First-principles data

clean (110) surface of tungsten, reaction [C2H3O2]* + WF6 → F* + [C2H3O2]WF5* at a full inhibitor layer of acetic acid (bound by AcOH → C2H3O2* + ½ H2; 7.4 per nm²), less one molecule per cell,, supercell area 1.48 nm², p_gas = 10 Pa by transition-state theory on r²SCAN+rVV10 (remark: not checked against measurements; a higher saddle may lie on the way; an unconfirmed saddle; the adsorbed precursor is ionized, so this holds only at about one per cell; the product can fall back, so it assumes a further step that takes 1 s; with estimated vibrations) -> log10 of the net turnover frequency in s⁻¹ at 250 °C, neglecting competing reactions -16.4, log10 of the net turnover frequency in s⁻¹ at 400 °C, neglecting competing reactions -13.0, log10 of the net turnover frequency in s⁻¹ at 550 °C, neglecting competing reactions -12.4
amorphous HfO2 with 6.7 OH per nm², reaction O-[C3H9Si]* + HfCp(OMe)3 → O-Hf(C5H5)(OMe)2* + [C3H9Si]OMe (HfCp(OMe)3 = (cyclopentadienyl)trimethoxohafnium) at a full inhibitor layer of (dimethylamino)trimethylsilane (bound by SiMe3(NMe2) + H* → SiC3H9* + C2H7N; 2.5 per nm²), 1.19 nm² cell, gas at 10 Pa by transition-state theory on ωB97M-V//r²SCAN+rVV10 (remark: not checked against measurements; from a constrained structure, not a true saddle; one patch of a glass that a learned potential made; the separated products may be too high; with estimated vibrations) -> log10 of the net turnover frequency in s⁻¹ at 150 °C, neglecting competing reactions -8.9, log10 of the net turnover frequency in s⁻¹ at 250 °C, neglecting competing reactions -8.6, log10 of the net turnover frequency in s⁻¹ at 350 °C, neglecting competing reactions -8.4
bare TiN(100), reaction RuCpEt(CO)2 → Ru(C5H5)(CO)2* + Et* (RuCpEt(CO)2 = dicarbonyl(cyclopentadienyl)(ethyl)ruthenium) at a full inhibitor layer of butanethiol (bound by BuSH → C4H9S* + ½ H2; 5.6 per nm²), less one molecule per cell,, 1.78 nm² cell, gas at 10 Pa by transition-state theory on rev-vdW-DF2//r²SCAN+rVV10 (remark: not checked against measurements; from a constrained structure, not a true saddle; its electronic state is in doubt; the final products' energy is unknown; the inhibitors move aside, over an unknown barrier; the reference layer relaxed to a lower form; with estimated vibrations) -> log10 of the net turnover frequency in s⁻¹ at 150 °C, neglecting competing reactions -44.6, log10 of the net turnover frequency in s⁻¹ at 250 °C, neglecting competing reactions -36.2, log10 of the net turnover frequency in s⁻¹ at 350 °C, neglecting competing reactions -30.4
amorphous SiO2 with 4.1 OH per nm², reaction [C2H3O2]* + CoCp(CO)2 → [C2H3O2]Co(C5H5)(CO)* + CO (CoCp(CO)2 = dicarbonyl(cyclopentadienyl)cobalt) at a full inhibitor layer of acetic acid (bound by AcOH + OH* → C2H3O2* + H2O; 3.4 per nm²), less one molecule per cell,, 1.45 nm² cell, gas at 10 Pa by transition-state theory on HSE06-D3(BJ)//r²SCAN+rVV10 (remark: not checked against measurements; a structure isn't fully relaxed; an unconfirmed saddle; its electronic state is in doubt; one patch of a glass that a learned potential made; the slab has a lower form; with estimated vibrations) -> log10 of the net turnover frequency in s⁻¹ at 150 °C, neglecting competing reactions -12.5, log10 of the net turnover frequency in s⁻¹ at 250 °C, neglecting competing reactions -10.2, log10 of the net turnover frequency in s⁻¹ at 350 °C, neglecting competing reactions -8.6